First-principles data

compound & space group & system & theory & remark & result \\
\hline
Ga2PSb & I-42d & - & DFT (PBEsol) & without LO-TO splitting & highest zone-center phonon 353 cm⁻¹ \\
Ga & Cmce & -0.5% uniaxial strain along [100] & revPBE+D3(BJ) & - & density of states within about 0.2 eV of the Fermi level 0.195 states/eV per atom; mean Fermi velocity 8.008 10⁵ m/s; energy relative to the unstrained cell -0.023 meV/atom; uniaxial stress, positive in tension -0.126 GPa \\